DFT results

## Li3CaFeN3 (R-3)
DFT-r2SCAN results
saturation magnetic polarisation J_s: 0.40 T
spin polarization P at the Fermi energy: 100 %

## monoclinic Cs3RbPu2Br9 (C2/m, No. 12)
r2SCAN+U results
saturation magnetic polarisation J_s: 0.19 T
spin polarization P at the Fermi energy: 100 %

## tetragonal ScMnRu2 (P4/mmm, No. 123)
DFT-r2SCAN results
saturation magnetic polarisation J_s: 0.58 T
spin polarization P at the Fermi energy: 28 %

## tetragonal CoNi2Ir (I-4m2, No. 119)
DFT-r2SCAN results
saturation magnetic polarisation J_s: 1.11 T
spin polarization P at the Fermi energy: -47 %